First-principles data

compound, symmetry, system, theory, remark, result
bare TiN(100), -, "N atom (bonded to 2 N, and to Ti of the surface) of intact adsorbed benzotriazole, coverage 0.86 per nm²", RPBE ΔSCF on r2SCAN+rVV10 geometries, not checked against measurements, "core-level N 1s binding-energy shift (relative to N bonded to 2 N in gaseous benzotriazole, after adding the adsorbate-free surface's work function) -3.72 eV"
180° domain wall on the (21-30) plane in wurtzite CdSe, -, "an IDB* broken by a kink at every 2.5 cells, which steps forward by shifting these kinks along", GGA-PBEsol, not checked against measurements, γDW 106 mJ/m²; domain-wall migration barrier per unit area 64.8 mJ/m²; ΔP between the adjacent domains 98.5 μC cm⁻²
reaction of adsorbed RuOF4 with adsorbed AlH2 to form adsorbed RuOF3 and AlH2F on Ru(0001), -, -, optB88-vdW//rev-vdW-DF2, this method puts whole depositions too far uphill, "reaction energy E_rxn, non-interacting separate adsorbates -2.23 eV"
otherwise hydrogen-covered silicon (110) face, -, "band of the Ge-H stretch of GeH bonded to Ge and two Si (one mode per cell) at the reacting site before the step GeH3* → GeH* + H2(g) (at two bonded surface atoms (Ge-GeH3 and Ge-H)), lateral cell size 1.3 nm²", r2SCAN+rVV10, "not checked against measurements; this method's intensities are noisy on Si and Ge, and weak ones by twofold or more", infrared intensity per cell for polarization perpendicular to the surface 10 km/mol
amorphous InGaZnO4 with 6.9 OH per nm², -, "surface O atom (bonded to 2 H and Zn; donating an H bond to Cl, donating an H bond to O; 0.2 Å below the adsorbate-free surface's top heavy atom) beside reacted HCl (split into Cl (on In) and H (on O)), coverage 0.86 per nm²", PBEsol ΔSCF on r2SCAN+rVV10 geometries, "its lab check passed, but had no case like this; one small patch, and a learned potential made the glass; the surface is metastable, as it has a lower form; other products may be lower", "O 1s binding energy (referenced to the vacuum level of the adsorbate-free surface, calibrated to one measured line) 537.30 eV; O 1s core-level shift with respect to the substrate line 2.66 eV"
"tetragonal (P42/nmc) phase of ZrO2 doped with Mg on 6.25% of cation sites, with 3.12% of the O sites vacant for charge compensation", -, "in-plane cell vectors of the polar phase's (001) plane scaled by 0% biaxial strain, own orientation of lowest energy, one special quasi-random Zr30Mg2O62 cell", r2SCAN meta-GGA, "the same calculation in r2SCAN+rVV10 missed its lab check; the tetragonal cell is distorted, and is tetragonal only on average", "mean strain-clamped static permittivity, electronic plus ionic 38.6; clamped static out-of-plane κ for a fourfold axis lying in the film plane 43.4; minimum principal value of the static relative permittivity tensor at fixed strain 20.4; intermediate principal static dielectric constant at constant strain 43.4; highest principal static relative permittivity at constant strain 52.0"
clean Mo(110), -, "ordered monolayer of the alkyne C12H5F17 (R-C≡CH → RCC* + ½ H2, R = 1H,1H,2H,2H-perfluorodecyl), molecular coverage 3.58 nm⁻², 1 per periodic cell", optB88-vdW on rev-vdW-DF2 geometries, not checked against measurements; noisy by about 0.05 eV, φ (uncoated substrate) 4.85 eV
initially clean Al(111) after adsorption of 21.8 F atoms per nm², -, "reaction 1/2 F2(g) → F(surface), lateral cell area of 0.83 nm²", RPBE//r2SCAN+rVV10, "r2SCAN+rVV10 missed its lab check; a rebuilt layer, which a real surface needn't reach", "integral reaction energy at this coverage, averaged from zero coverage -4.18 eV; average reaction energy from 14.5 per nm² to this coverage -4.25 eV"
(21-31) twin boundary of TiB2 with the AlB2 structure, -, -, LDA + Landauer transport, the same calculation in r2SCAN missed its lab check on pure metals' clean boundaries; its magnetic state is unsure, spin-resolved specific resistance (spin up) 9.61 fΩ m²; spin-down resistance-area product 9.61 fΩ m²
V_O near the a-Al2O3/a-InGa3Zn2O8 interface, -, "z = 2.8 Å into a-InGa3Zn2O8 (z = 0 at interface 2), bonding neighbors: 3 Ga, 1 Zn", HISS, one site in one model; one charge is only metastable; a lower structure may be missing; the same calculation in HSE06 missed its lab check, +2/+1 CTL referenced to the VBM of amorphous InGa3Zn2O8 4.98 eV
amorphous Ir45Ta55 with one Ir atom replaced by W, -, "mean across local environments, one per site", r2SCAN meta-GGA, not checked against measurements; a learned potential made the glass; only 2 sites gave a value, site-substitution energy against elemental bulk W and Ir 1.46 eV
two-atom system of uncharged S and Xe in free space, -, "lowest-energy electronic solution found, vs. two non-interacting atoms", scalar-relativistic Hartree-Fock, not checked against measurements, interatomic potential energy U(r) at r = 0.25 Å 9018.4 eV; interatomic potential energy U(r) at r = 0.3 Å 6017.4 eV; interatomic potential energy U(r) at r = 0.35 Å 4081.1 eV; interatomic potential energy U(r) at r = 0.4 Å 2867.8 eV; interatomic potential energy U(r) at r = 0.45 Å 2090.3 eV; interatomic potential energy U(r) at r = 0.5 Å 1574.3 eV
monoclinic HfO2, P21/c, "Ir on Hf's site, in its lowest form at each charge", r2SCAN meta-GGA, the supercell may bias an open shell's anisotropy; not checked against measurements, "lowest eigenvalue of the elastic dipole tensor in charge state 0 (positive for lattice expansion) -7.8 eV; P2 (q = 0), elastic dipole tensor eigenvalue with P1 ≤ P2 ≤ P3 (positive for expansion) -0.8 eV; maximum eigenvalue of the elastic dipole tensor Pij for q = 0 (positive = expansive) 1.6 eV"
[Y(H2PO4)(H2O)7]²⁺(aq), -, "square antiprismatic, singlet, ligand bound by 1 phosphoryl O, protonated at phosphoryl O ×2; ligand, in any protonation state: phosphate", ωB97M-V/SMD//B3LYP-D4 with no outer waters, -, intrinsic atomic orbital partial charge on yttrium 1.47 e; intrinsic atomic orbital (IAO) charge of the H2PO4 ligand -0.61 e; ⟨q_IAO⟩ of the H₂O ligands 0.16 e; IAO partial charge of the most positively charged hydrogen atom 0.439 e
gaseous Co(NO)(PF3), -, name: nitrosyl(trifluorophosphine)cobalt, ωB97M-V//ωB97X-D3(BJ), not checked against measurements; spin-contaminated, AEA 1.63 eV
gas-phase dissociative ionization e⁻ + Co(OMe)2 → Co(OMe) + OCH3⁺ (rearranged) + 2 e⁻, -, -, ωB97M-V//ωB97X-D3(BJ), not checked against measurements; a ground state's spin is unsure; spin-contaminated, thermochemical onset at 0 K 10.96 eV